With HISS, we obtain for a regular O atom (as a self-trapping site) near the interface of amorphous HfO2 on amorphous In3GaZn2O8 (at a depth of 5.3 Å in amorphous HfO₂ from interface 2, 2-fold coordinated by Hf) (remark: one site in one model; the carrier is trapped on other atoms nearby; the same calculation in HSE06 missed its lab check) an ε(+1/0) − E_VBM, a-In₃GaZn₂O₈ of 1.15 eV. Calculations on W_In-H complex near the a-Al₂O₃/a-In₃GaZn₂O₈ interface (in the amorphous In₃GaZn₂O₈, 2.5 Å away from interface 1) with HISS (remark: one site in one model; a metastable level in HSE06; the glass itself may hold the carrier; includes a wider rearrangement of the stack; the same calculation in HSE06 missed its lab check) yield an ε(+3/+2) − E_VBM, a-In₃GaZn₂O₈ of 2.61 eV.